Computed values

Calculations on electron transport in 6H-cadmium diiodide (space group P3̄m1, No. 164) with r2SCAN+SOC yield a thermopower at 600 K for a doping level of 1e+18 cm⁻³ of -608 uV/K, a thermopower at 600 K for a doping level of 1e+19 cm⁻³ of -411 uV/K, a thermopower at 600 K for a doping level of 1e+20 cm⁻³ of -218 uV/K and a thermopower at 600 K for a doping level of 1e+21 cm⁻³ of -72 uV/K. Calculations on electron transport in MgCrO₄ (magnesium chromate(VI)) (space group C2/m, No. 12) with HSE06+SOC (remark: The electrons are so heavy that they may hop rather than move in bands, which the calculation assumes) yield a thermopower at 600 K for a doping level of 1e+18 cm⁻³ of -791 uV/K, a thermopower at 600 K for a doping level of 1e+19 cm⁻³ of -593 uV/K, a thermopower at 600 K for a doping level of 1e+20 cm⁻³ of -394 uV/K and a thermopower at 600 K for a doping level of 1e+21 cm⁻³ of -197 uV/K. Calculations on electron transport in As₂Ga₅PS₃ (space group Pmm2, No. 25) with HSE06+SOC yield a thermopower at 600 K for a doping level of 1e+18 cm⁻³ of -436 uV/K, a thermopower at 600 K for a doping level of 1e+19 cm⁻³ of -251 uV/K and a thermopower at 600 K for a doping level of 1e+20 cm⁻³ of -114 uV/K. Calculations on holes in AgBiSCl2 (space group Cmcm) with r2SCAN+SOC (remark: The undoped crystal's own electrons and holes change the coefficient by 10 μV/K or more up to 10¹⁹ per cm³ at 900 K, and the second set's often at heavier doping and lower temperature too. Those values hang on the gap, and on giving electrons and holes the same relaxation time. r2SCAN usually makes a gap too narrow. HSE06 gives these bands a gap of 1.55 eV) yield a thermopower at 600 K for a doping level of 1e+18 cm⁻³ of 702 uV/K, a thermopower at 600 K for a doping level of 1e+19 cm⁻³ of 505 uV/K, a thermopower at 600 K for a doping level of 1e+20 cm⁻³ of 313 uV/K and a thermopower at 600 K for a doping level of 1e+21 cm⁻³ of 142 uV/K. Calculations on electron transport in AlAsGa₂Te₃ (space group Cm, No. 8) with HSE06+SOC yield a thermopower at 600 K for a doping level of 1e+18 cm⁻³ of -540 uV/K, a thermopower at 600 K for a doping level of 1e+19 cm⁻³ of -346 uV/K, a thermopower at 600 K for a doping level of 1e+20 cm⁻³ of -176 uV/K and a thermopower at 600 K for a doping level of 1e+21 cm⁻³ of -62 uV/K. Calculations on holes in Tl2GeS3 (space group P-1) with HSE06+SOC yield a thermopower at 600 K for a doping level of 1e+18 cm⁻³ of 652 uV/K, a thermopower at 600 K for a doping level of 1e+19 cm⁻³ of 454 uV/K, a thermopower at 600 K for a doping level of 1e+20 cm⁻³ of 262 uV/K and a thermopower at 600 K for a doping level of 1e+21 cm⁻³ of 96 uV/K. Calculations on p-type conduction in AuCaSb (space group P6₃mc, No. 186) with r2SCAN+SOC (remark: The undoped crystal's own electrons and holes change the coefficient by 10 μV/K or more up to 10²⁰ per cm³ at 300 K, up to 10²⁰ at 600 K and up to 10²⁰ at 900 K, and the second set's often at heavier doping and lower temperature too. Those values, of which some even have their sign reversed, hang on the overlap, and on giving electrons and holes the same relaxation time. r2SCAN can close a real gap) yield a thermopower at 600 K for a doping level of 1e+18 cm⁻³ of -12 uV/K, a thermopower at 600 K for a doping level of 1e+19 cm⁻³ of -7 uV/K and a thermopower at 600 K for a doping level of 1e+20 cm⁻³ of 23 uV/K. Calculations on p-type conduction in Bi₂O₃ (bismuth trioxide) (space group P2₁/c, No. 14) with r2SCAN+SOC yield a thermopower at 600 K for a doping level of 1e+18 cm⁻³ of 699 uV/K, a thermopower at 600 K for a doping level of 1e+19 cm⁻³ of 500 uV/K, a thermopower at 600 K for a doping level of 1e+20 cm⁻³ of 303 uV/K and a thermopower at 600 K for a doping level of 1e+21 cm⁻³ of 110 uV/K. With r2SCAN+SOC, we obtain for electrons in MgF2 (space group Pa-3) a thermopower at 600 K for a doping level of 1e+18 cm⁻³ of -497 uV/K, a thermopower at 600 K for a doping level of 1e+19 cm⁻³ of -302 uV/K and a thermopower at 600 K for a doping level of 1e+20 cm⁻³ of -126 uV/K. Calculations on holes in Ag2ZnScF7 (space group Imm2) with HSE06+SOC (remark: The holes are so heavy that they may hop rather than move in bands, which the calculation assumes) yield a thermopower at 600 K for a doping level of 1e+18 cm⁻³ of 813 uV/K, a thermopower at 600 K for a doping level of 1e+19 cm⁻³ of 615 uV/K, a thermopower at 600 K for a doping level of 1e+20 cm⁻³ of 416 uV/K and a thermopower at 600 K for a doping level of 1e+21 cm⁻³ of 214 uV/K. Calculations on p-type conduction in Cu₂Ga₂SeTe₃ (space group C2, No. 5) with r2SCAN+SOC (remark: The undoped crystal's own electrons and holes change the coefficient by 10 μV/K or more up to 10¹⁹ per cm³ at 900 K, and the second set's often at heavier doping and lower temperature too. Those values hang on the gap, and on giving electrons and holes the same relaxation time. r2SCAN usually makes a gap too narrow. HSE06 gives these bands a gap of 1.19 eV) yield a thermopower at 600 K for a doping level of 1e+18 cm⁻³ of 546 uV/K, a thermopower at 600 K for a doping level of 1e+19 cm⁻³ of 359 uV/K, a thermopower at 600 K for a doping level of 1e+20 cm⁻³ of 183 uV/K and a thermopower at 600 K for a doping level of 1e+21 cm⁻³ of 78 uV/K. With HSE06+SOC, we obtain for p-type conduction in Ba₃Ca₂N₆Si₂ (space group C2/c, No. 15) a thermopower at 600 K for a doping level of 1e+18 cm⁻³ of 678 uV/K, a thermopower at 600 K for a doping level of 1e+19 cm⁻³ of 480 uV/K, a thermopower at 600 K for a doping level of 1e+20 cm⁻³ of 284 uV/K and a thermopower at 600 K for a doping level of 1e+21 cm⁻³ of 111 uV/K.